First-principles data

- the coincidence interface of Mo(110) with N-terminated TiN(111), matched at 14:13 surface cells, rotated by 0.8°, TiN strained by 0.2% and -2.7%: DFT-PBEsol (remark: not checked against measurements; an idealized interface) work of separation for cleavage within the Mo, with its interfacial layer left attached 5.98 J/m2